Calculated properties

compound  space group  method  energy to lift an f electron into the empty bands, in the Hubbard-I limit [eV]
terbium disulfide (TbS$_2$)  #129  GGA-PBEsol  3.6